According to DFT-r2SCAN, a free-standing 3.01 nm thick (111) film of RuAl (space group Pm-3m) (35 atomic layers, both faces Al-terminated, 300 K, current along [1-21]) (remark: not checked against measurements) has a ballistic-limit G/W (chemical potential shift Δμ = -0.2 eV) of 38.2 G₀/nm, a ballistic-limit G/W (chemical potential shift Δμ = -0.1 eV) of 35.8 G₀/nm, a ballistic-limit G/W (chemical potential shift Δμ = +0.1 eV) of 31.4 G₀/nm and a ballistic-limit G/W (chemical potential shift Δμ = +0.2 eV) of 28.2 G₀/nm.
According to PBEsol on rescaled r²SCAN geometries, a free-standing 0.61 nm thick (100) film of Al3Sc (space group Pm-3m) (3 atomic layers, both faces Al-terminated, with 6 F atoms/nm² adsorbed in an ordered layer on the top face, 300 K, current along [011]) (remark: not checked against measurements) has a Sharvin conductance per unit width of 5.07 G₀/nm, a ballistic conductance per unit area of 0.644 ×10¹⁵ S/m², a ballistic conductance per area normalized to the bulk value of 1.12, a σ/σ_bulk (same constant τ) of 0.882 and a G_bal/G_bal,clean along the same crystal direction of 0.911.
At the DFT-PBEsol level, a freestanding 1.2-nm-thick (110)-oriented thin film of cubic CoAl (space group Pm-3m, No. 221) (6-atomic-layer slab, ordered Cl adsorption on the top side at a coverage of 8.9 × 10¹⁴ atoms/cm², conduction along [001] at 300 K) (remark: not checked against measurements; the adsorbed atoms are so close that they probably repel and overlap) shows a Sharvin conductance per unit width of 8.87 G₀/nm, a ballistic conductance per unit area of 0.574 ×10¹⁵ S/m², a ballistic conductance per area normalized to the bulk value of 1.18, a σ/σ_bulk (same constant τ) of 0.849 and a G_bal/G_bal,clean along the same crystal direction of 0.856.
At the RPBE on rescaled r²SCAN geometries level, a freestanding 0.63-nm-thick (001)-oriented thin film of orthorhombic IrSi (space group Pnma, No. 62) (8 atomic layers thick, terminated on each side by Si 0.89 Å above the next Ir plane before relaxation, current in the [100] direction at 300 K) (remark: not checked against measurements) shows a ballistic-limit G/W (chemical potential shift Δμ = -0.2 eV) of 3.55 G₀/nm, a ballistic-limit G/W (chemical potential shift Δμ = -0.1 eV) of 2.15 G₀/nm, a ballistic-limit G/W (chemical potential shift Δμ = +0.1 eV) of 1.81 G₀/nm and a ballistic-limit G/W (chemical potential shift Δμ = +0.2 eV) of 1.67 G₀/nm.